Computed values

Crystal & Space group & System & Method & Remark & Result \\
\hline
Na$_2$Cr$_2$O$_7$ & P$\bar{1}$, no. 2 & - & HSE06 & - & theoretical band gap 4.02 eV \\
NdGaSb$_2$ & I$\bar{4}$2d, no. 122 & - & r²SCAN & - & energy of the cheapest swap of two unlike atoms 0.83 eV \\
YAl3C3 & P63/mmc & - & r2SCAN+rVV10 & - & theoretical band gap 0.20 eV \\
Mn$_2$Au$_5$ & C2/m, no. 12 & - & r²SCAN & 61% if the elements aren't told apart & share of the equilibrium shape on its main form of face 32 % \\
ZrMoO4 & P2/c & (11-1) surface & r2SCAN+U+rVV10 & - & ionization energy 5.10 eV \\
CaCo$_2$O$_4$(100) surface & Pnma, no. 62 & no spin & r²SCAN & - & surface energy 1.54 J/m² \\
CuAu-I ordered InGaAs2 & P-4m2 & - & derived from HSE06, and from the study of doping limits (r2SCAN+rVV10, against HSE06's band edges) & - & span between the two doping limits 2.15 eV \\
PrCr$_2$Al$_{20}$ & Fd$\bar{3}$m, no. 227 & - & r²SCAN & - & mean energy of a set of vacancies 0.35 eV \\